Calculated properties

With DFT-r2SCAN, we obtain for ReGe₂ (C2/m, No. 12) an enthalpy of formation of 0.03 eV per atom. As measured, ReGe2 (phase not stated) has a formation enthalpy of -8.37 kJ/mol (vapor-tension measurements).

Calculations on CaIn₂I₈ (C2/m, No. 12) with r2SCAN+rVV10 yield an enthalpy of formation of -0.92 eV per atom.

With DFT-r2SCAN, we obtain for Dy₃Rh₂Ga₉ (Immm, No. 71) an enthalpy of formation of -0.76 eV per atom.

Calculations on Ca₂ZrO₄ (Pbam, No. 55) with DFT-r2SCAN yield an enthalpy of formation of -3.49 eV per atom.

With r2SCANh, we obtain for Cu₁₅AuSi₈Se₁₆S₈ (P1, No. 1) an enthalpy of formation of -0.44 eV per atom.

With DFT-r2SCAN, we obtain for PbPtSe (P213) an enthalpy of formation of -0.46 eV per atom.

Calculations on LiCaGaF6 (P-31c) with DFT-HSE06 yield an enthalpy of formation of -3.32 eV per atom.

Calculations on Mg₂₄Al₁₅AsN₃₂ (P1, No. 1) with r2SCANh yield an enthalpy of formation of -1.07 eV per atom.